DFT results

formula & space group & case & functional & remark & calculated VBM–CBM gap [eV] & experimental value \\
\hline
O₄SbSc & Cmmm & -3% (010) biaxial strain, out-of-plane dimension fixed & r2SCAN & - & 2.92 & - \\
YScIn2N4 & P2/m & +2.4% biaxial strain in the (001) plane & r2SCAN0 & - & 3.47 & - \\
quartz (silica) & P3₂21 & +6.75% shear, axes [1-100] and [0001] & RS-DDH & - & 9.96 & unstrained SiO2 (quartz, P3121): band gap 9.0 eV (approximate) \\
Rh₉TiV₂ & P-3m1 & - & rev-vdW-DF2 & - & 0.00 & - \\
BaPdSi₂ & R-3m & - & M06-SX & - & 0.00 & - \\
cadmium cyanamide (CdCN₂) & I-4m2 & - & HSE06 & - & 3.33 & - \\
As₄CdSi₂Zn & I-4 & biaxially strained by -1% in the (100) plane & HSE06 & - & 1.71 & - \\
LuO₆Sr₂W & C2/m & - & MS1 & - & 0.00 & - \\
In7P2As2Sb3 & R3m & - & PBE0 & - & 0.40 & - \\
H₂HfSe & R3m & - & optB88-vdW & - & 0.73 & - \\
AlGa₂InSb₄ & P-42m & - & LDA (VWN) & doubtful: the result may owe much to the strain of another method's geometry & 0.00 & - \\
WMoRu5Rh & Amm2 & - & r2SCAN+SOC & - & 0.00 & - \\
stannite Cu2ZnGeS4 & I-42m & +2.4% uniaxial strain along [001] & HLE17 & - & 1.14 & unstrained Cu2ZnGeS4 (stannite, I-42m): band gap 2.25 eV (300 K, direct) \\
Ag₈Al & I4/mmm & biaxially strained by +1.5% in the (110) plane & mBEEF & - & 0.00 & - \\
MgCdZnSe3 & R3m & on the lattice of MgCdZnS3 & LMBJ & - & 2.80 & - \\
CuPtSrZn & R3m & - & AM05 & - & 0.00 & - \\
La₃P₂Se & Immm & - & PBEsol & - & 0.00 & - \\
magnesium chromate (MgCrO₄) & Cmcm & - & r2SCAN & - & 2.43 & - \\
MoTi & Cmme & - & HSE06 & - & 0.00 & - \\
Ge₂O₇ScY & C2 & - & evGW0@r2SCAN & - & 6.81 & - \\
MgPt6Sn & P4/mmm & - & r2SCAN & - & 0.00 & - \\
LiSb₄Y₂ & P-4m2 & lattice fixed to that of Y₂ZnSb₄ & HSE06 & - & 0.00 & - \\
SSc₂ & P-3m1 & - & r2SCAN & - & 0.00 & - \\
CdCl₃Fr & Pm-3m & - & LDA+SOC & - & 1.56 & - \\
BePbSb₂ & I-42d & +2% (100) biaxial strain, out-of-plane dimension fixed & PBEsol & - & 0.00 & - \\
Rh₅Ti & Cmmm & under uniaxial strain of +1% in the [001] direction & LDA & - & 0.00 & - \\
MnAu7 & I4/mmm & - & r2SCAN & - & 0.00 & - \\
BeS₂SeTeZn₃ & Pmm2 & - & r2SCAN & - & 1.60 & - \\
TiPtPd2 & P4/mmm & on the lattice of HfPtPd2 & WC & - & 0.00 & - \\
Ca₂GaSi & Amm2 & - & HISS & - & 0.00 & - \\
AuCuSi₂Y & I-4m2 & - & HSE06 & - & 0.00 & - \\
germanium ditelluride (GeTe₂) & I4/mcm & - & HSE06 & - & 0.00 & GeTe2 (phase not stated): optical gap 0.82 eV (film, annealed at 100 °C, partly crystallised, Tauc plot) \\